Simulation summary

r²SCAN+U run on CuFeHf₂O₆ [Pc, no. 7] finished: enthalpy of formation = -2.79 eV per atom
DFT (r2SCAN) run on Zr₂GeO₆ [C2/c, no. 15] finished: enthalpy of formation = -3.11 eV per atom
DFT (r2SCAN) run on WRe₄OsC₄ [P6̄m2, no. 187] finished: shear elastic modulus = 267 GPa, E = 661 GPa
DFT (r2SCAN) run on CaNbV₂N₅ [Cmcm, no. 63], (110) surface plane finished: electron work function = 3.86 eV
r²SCAN+U run on K₂Mn₃F₉ [Cmmm, no. 65] finished: maximum local magnetic moment = 4.01 μ_B, magnetization = 0.80 T, magnitude of the spin polarization at the Fermi level = 100 %, energy of the lowest non-ferromagnetic order relative to the ferromagnetic state = 14 meV per magnetic atom
DFT (r2SCAN) run on Mn5Fe2S8 [Cm] finished: noncollinear stabilization energy relative to the most stable collinear configuration = 2.3 meV per magnetic atom, frozen-geometry noncollinear (NCL) energy gain = 1.5 meV per magnetic atom, E(lowest coplanar or collinear) − E(noncoplanar) = 0.0 meV per magnetic atom, stabilization energy of the most stable spin configuration found, collinear or not, relative to the trial's own configuration = 2.3 meV per magnetic atom, angle between the nearest non-collinear spins = 163 degrees, m_net per magnetic atom (spins free to rotate) = 1.53 μ_B
DFT (r2SCAN) run on Ti₂MoFe₆ [P3m1, no. 156] finished: maximum local magnetic moment = 2.66 μ_B, magnetization = 1.22 T, magnitude of the spin polarization at the Fermi level = 4 %
DFT (r2SCAN) run on beta-Ge₃N₄ [P6₃/m, no. 176], (101̄0) surface plane (remark: may be polar) finished: surface energy σ = 1.77 J/m^2
DFT (r2SCAN) run on Al₄SiC₂ [P3, no. 143] finished: mass density = 2.84 g/cm^3, energy relative to competing phases = 108 meV atom⁻¹, cohesive energy (E_coh) = 4.95 eV per atom, density of states at the Fermi energy = 0.15 per eV per atom
r²SCAN+U run on NiInO₃ [Cc, no. 9] finished: V/N = 11.2 Å^3/atom
DFT (r2SCAN) run on PtGaSi [P4/nmm, no. 129] finished: magnetic moment per atom = 0.00 μ_B/atom
DFT (r2SCAN) run on BaGa3SbO5 [P41] finished: calculated bandgap energy = 2.22 eV
DFT (r2SCAN) run on Y2ZrBi2Se [P63/mmc], (10-10) surface (remark: perhaps lowered by a distortion) finished: surface energy σ = 0.89 J/m^2
r²SCAN+rVV10 run on Rb2PdCr2Se4 [Fmmm] finished: V/N = 26.8 Å^3/atom
DFT (r2SCAN) run on Cr₃Ti₂S₆ [R3̄, no. 148] finished: calculated bandgap energy = 0.00 eV
r²SCAN+U run on CaCrMoO4 [Pmmn] finished: V/N = 12.6 Å^3/atom